formula & symmetry & theory & average distance from Co to its 7 nearest neighbors [Å] & average distance from Mn to its 7 nearest neighbors [Å] \\
\hline
Co$_3$MnB$_4$ & Pm & DFT-PBEsol & 2.101 & 2.123 \\